- (NH4)4NbW3O12 [I-4m2], (112) surface: r2SCAN work function 2.80 eV
- Gd3Au5O12 [C2/c]: HSE06 calculated band gap 2.42 eV